PBEsol on HSE06 geometries gives the mean line of the regular Hf atoms inside the amorphous HfO2 in a stack of amorphous HfO2 capped with amorphous La2O3 (remark: one small model of the interface; the frozen core made Hf's shifts 21% too large in test molecules) a standard deviation over atoms of the initial-state Hf 4f shift of 0.27 eV.

PBEsol on HSE06 geometries gives the mean line of the regular Hf atoms inside the amorphous HfO2 in a stack of amorphous InGaZn4O7 capped with amorphous HfO2 (remark: one small model of the interface; the frozen core made Hf's shifts 21% too large in test molecules) a standard deviation over atoms of the initial-state Hf 4f shift of 0.26 eV.

PBEsol on r2SCAN geometries gives the mean line of the regular Hf atoms 3 to 5.5 Å from the metal in the orthorhombic Hf0.5Zr0.5O2 in a stack of orthorhombic Hf0.5Zr0.5O2 sandwiched between W(001) electrodes with 6.0 additional O atoms/nm² (remark: one small model of the interface; the stack has a lower, rebuilt form; the frozen core made Hf's shifts 21% too large in test molecules) a standard deviation over atoms of the initial-state Hf 4f shift of 0.16 eV.